crystal	space group	method	result
HgCdSe₂	No. 122	r²SCAN+rVV10 shifted to the HSE06 gap	n(0) 2.93; electronic part of the relative permittivity (εel) 8.58; real refractive index (589 nm) 2.88; static electronic birefringence 0.001; optical anisotropy Δn (589 nm) 0.001; lowest photon energy with direct absorption coefficient α_dir ≥ 1 μm⁻¹ 0.69 eV
Rb2Ba2US6	C2/m	r²SCAN+rVV10 shifted to the HSE06 gap	n(0) 2.09; electronic part of the relative permittivity (εel) 4.36; real refractive index (589 nm) 2.25; static electronic birefringence 0.113; optical anisotropy Δn (589 nm) 0.165; lowest photon energy with direct absorption coefficient α_dir ≥ 1 μm⁻¹ 2.76 eV
RbZrVF₇	No. 63	r²SCAN+U shifted to the HSE06 gap	n(0) 1.54; electronic part of the relative permittivity (εel) 2.37; real refractive index (589 nm) 1.56; static electronic birefringence 0.031; optical anisotropy Δn (589 nm) 0.047; V-number 25
C₆H₄BrNO₂	No. 14	r²SCAN+rVV10 shifted to the HSE06 gap	n(0) 1.82; electronic part of the relative permittivity (εel) 3.32; real refractive index (589 nm) 1.87; static electronic birefringence 0.436; optical anisotropy Δn (589 nm) 0.481; V-number 23